compound, symmetry, system, functional, remark, E_f [eV atom⁻¹]
Sb5Se8, F-43m, -, DFT-HSE06, doubtful: it includes the strain energy of another functional's geometry, -0.17
Ti2WAl, P4/mmm, -, PET-MAD-S 1.6 (machine-learned potential), -, -0.26
Bi6Se4S2Te3, Cm, -, rev-vdW-DF2, -, -0.36
Y-Zr-Zn compound Y2ZrZn3, P-3m1, -, DFT-r2SCAN, -, -0.32
zirconium tantalum germanide (Zr2TaGe6), C222, -, MS-B86bl, doubtful: it includes the strain energy of another functional's geometry, -0.51
InHf4C2Sb, P-6m2, -, DFT (LDA), doubtful: it includes the strain energy of another functional's geometry, -0.82
Ga2In2P3As, P3m1, -, PET-OMAD-S (machine-learned potential), -, -0.24
Hg3Mg2S4Se, Imm2, -, SevenNet-l3i5 (machine-learned potential), -, -0.51
GaCuSTe, Cc, -, DFT-HSE06, -, -0.54
Zr3S2Te4, R3, -, r2SCAN+D3(BJ), -, -1.32
Ga5N3S3, Pmm2, -, DFT-r2SCAN, -, -0.61
Pd-Au-In compound Pd2Au3In8, Cmmm, -, DFT-HSE06, doubtful: it includes the strain energy of another functional's geometry, -0.36
vanadium tungsten silicide (VW4Si3), I4/mcm, -, MACE-MPA-0 (machine-learned potential), -, -0.29
Hg2Zn4S2TeSe3, Cm, -, DFT-PBEsol, -, -0.46
copper mercury aluminum selenide (CuHg2AlSe4), Pmn21, -, PET-OMat-S (machine-learned potential), -, -0.40
Pd-Ag-Zn compound PdAgZn2, Fm-3m, -, DFT-r2SCAN, -, -0.30
HfSe2, R-3m, "sheet, 1 layer", SCAN, doubtful: it includes the strain energy of another functional's geometry, -1.46
Ba-Ag-Zn compound BaAgZn2, R3m, -, DFT-PBEsol, -, -0.18
Mg2ZnSnSe4, I-42m, -, DFT-PBEsol, -, -0.76
Cr-Co compound Cr5Co, Cmmm, -, MACE-MPA-0 (machine-learned potential), -, 0.09
niobium titanium carbide (NbTi5C6), C2/m, -, DFT-HSE06, doubtful: it includes the strain energy of another functional's geometry, -1.00
Yb-Pt compound YbPt5, P6/mmm, -, SevenNet-0 (machine-learned potential), -, -0.61
Ni6RuIrGe2Si6, R3, -, DFT-r2SCAN, -, -0.39
cesium rubidium potassium antimonide (Cs3RbK2Sb2), P3m1, -, DFT-HSE06, doubtful: it includes the strain energy of another functional's geometry, -0.45
Sn2HfS3Se3, R3, "nanosheet, 1-layer", r2SCAN+D3(BJ), -, -0.78
Ba2Ag3In6, P-62m, -, PET-OMAD-S (machine-learned potential), -, -0.30
Sr4Ti2MoRuO12, I4/mmm, -, DFT-HSE06, -, -2.75
zirconium tantalum selenide (Zr2TaSe6), C2/m, -, SevenNet-l3i5 (machine-learned potential), doubtful: it includes the strain energy of another functional's geometry, -1.12
CaZn2AlSi, Imm2, -, DFT-r2SCAN, -, -0.37
MgZr2Pt, P4mm, -, r2SCAN+SOC, doubtful: it includes the strain energy of another functional's geometry, -0.55
Al4CuNiPtCo, I4mm, -, GAM, doubtful: it includes the strain energy of another functional's geometry, -0.54
Mo2RhNi, I4/mmm, -, r2SCAN+rVV10, doubtful: it includes the strain energy of another functional's geometry, -0.05